Calculated properties

Within r2SCAN meta-GGA, a Ga atom (bonded to 4 O; 2.85 Å from the defect) at interstitial H (charge -1; as a hydroxyl; nearest metals Ga at 2.4 Å, Ga at 2.4 Å, Ga at 2.6 Å, Ga at 2.9 Å and Ga at 3.0 Å) in amorphous Ga-Zn oxide (Ga:Zn = 2:1) (remark: such values missed their lab check; a learned potential made the glass; metals trap two of the electrons; includes a lasting rearrangement of the glass) is found to have a ⁷¹Ga C_Q of 18.1 MHz and an asymmetry η_Q of the quadrupole coupling tensor of 0.24.